formula & symmetry & method & E$_{form}$ [eV per atom] \\
\hline
Tm$_4$GeSe$_3$ & I4/mmm & r²SCAN+rVV10 & -1.85 \\
V$_6$CoRh & Pm-3 & r²SCAN & -0.25 \\
chromium germanium telluride & R-3 & r²SCAN & -0.31 \\
Rb$_7$O$_3$F & Cmcm & r²SCAN & -1.35 \\